[DFT (r2SCAN)] cubic YSc3Fe in Pm-3m: Vzz(Y) = 0.00 ×10²¹ V/m², Vzz(Sc) = -4.68 ×10²¹ V/m², EFG asymmetry parameter η at the Sc site = 0.00, abs(CQ) for Sc = 24.9 MHz, highest zero-field quadrupole resonance frequency of the Sc nuclei = 5.33 MHz, Vzz(Fe) = 0.00 ×10²¹ V/m²